We ran r²SCAN on AlScN2 (R-3m) and found that its volume per atom is 10 Å³ per atom.
We ran PW91 on TaSbO5 (I4mm) (remark: doubtful: it includes the strain energy of another functional's geometry) and found that its ΔEf is -1.9 eV per atom.
We ran GGA-PBE on wurtzite InSb and found that its softest optical mode frequency at q = 0 (negative if unstable) is 29.88 cm^-1.
We ran DFT-LDA on NbTaC2 (R-3m) (+0.75% (0001) biaxial strain) and found that its strain perpendicular to the (0001) plane is -0.568 %.